Compound; Space group; Method; Result
trigonal NbVCSe₂; P3m1; r²SCAN+rVV10; bulk modulus 70 GPa
monoclinic Ba₂TlPb intermetallic; P2₁/m; r²SCAN; "theoretical least direct gap 0.13 eV; theoretical band gap with spin-orbit coupling 0.09 eV"
Y2Ru2Sn; C2/c; r²SCAN; "electrons per atom (filled shells, Sn 5p) 2.8; band centre from the Fermi level (filled shells, Sn 5p) -2.97 eV"
monoclinic C₁₄H₁₂Cl₃N₅Os; C2/c; r²SCAN+rVV10; "nearest neighbours (N–H) 1.02 Å; nearest neighbours (C–H) 1.08 Å; nearest neighbours (C–N) 1.33 Å; nearest neighbours (C–C) 1.38 Å; nearest neighbours (Os–N) 1.63 Å; nearest neighbours (H–Cl) 2.31 Å"
Na2OsBr6; P21/c; r²SCAN+rVV10 shifted to the HSE06 gap; "refractive index at 589 nm (at 10° from a) 1.95; refractive index at 589 nm (along b) 2.32; refractive index at 589 nm (at 22° from c) 2.35"
rhombohedral indium zirconium fluoride InZr₃F₁₅; R3̄c; r²SCAN; "shear modulus 50.9 GPa; Young's modulus 130 GPa; Poisson ratio 0.28; density 4.73 g/cm³; hydrostatic bulk modulus 98.1 GPa; universal anisotropy index 3.4"
Ac2Ir5B4; Fmmm; r²SCAN; states at Fermi level with spin-orbit coupling 0.24 per eV per atom
Ta3P6TeO24; R3; r²SCAN; "nearest neighbours (P–O) 1.51 Å; nearest neighbours (Ta–O) 1.94 Å; nearest neighbours (Te–O) 2.08 Å"